Computed values

| formula | space group | system | theory | remark | result |
|---|---|---|---|---|---|
| ZrVGe | P4/nmm | - | optB86b-vdW | doubtful: it includes the strain energy of another functional's geometry | E_f -0.71 eV atom⁻¹ |
| MnSr₂O₂F₂ | I4/mmm | on the lattice of Sr2CuO2F2 | DFT-HSE06 | doubtful: the cells may be in different spin or electronic states, so their differences needn't come from the stated change | largest on-site spin moment 4.073 μ_B |
| ZrRhNiIn | F-43m | - | r2SCAN+rVV10 | - | E_f -0.60 eV atom⁻¹ |
| magnesium beryllium zinc telluride (MgBeZn₂Te₄) | R3m | -2.4% biaxial strain in the (10-10) plane, other dimensions held | DFT-r2SCAN | without LO-TO splitting | highest-frequency Γ mode without LO–TO splitting 490 cm⁻¹ |
| zirconium niobium selenide (ZrNbSe₄) | P2/m | - | vdW-DF3-opt2 | - | atomic volume 23.0 Å³ per atom |
| Ge₂SiC | P4̄m2 | - | SOGGA11 | - | atomic volume 16.2 Å³ per atom |
| ordered CdS₀.₅Te₀.₅ | P4̄m2 | +2.4% uniaxial strain along [100] | DFT-PBEsol | - | strain energy Es 2.240 meV per atom; σ (uniaxial, tension positive) 1.055 GPa |
| Pd₈B₃C | P422 | - | DFT-r2SCAN | without LO-TO splitting | highest-frequency Γ mode without LO–TO splitting 410 cm⁻¹ |